DFT results

perovskite-phase BaZrO3 with Hf occupying 2 of the Zr sites in 8 formula units, one quasi-random cell, stress-free, space group Cmcm | r2SCAN+rVV10 (remark: not checked against measurements; its symmetry isn't settled) | maximum O displacement from the ideal position: 0.04 Å
Ruddlesden-Popper phase Sr5Ti4O13 with 4 Ba substituted for Sr in a cell of 2 formula units, lowest-total-energy arrangement found, relaxed lattice and positions, Fmm2 | r2SCAN+rVV10 (remark: not checked against measurements) | maximum O displacement from the ideal position: 0.10 Å
(111)-oriented BaTiO3/BaZrO3 perovskite superlattice, 2 and 2 cation planes in turn, stress-free, space group Cm | r2SCAN+rVV10 (remark: not checked against measurements) | maximum O displacement from the ideal position: 0.10 Å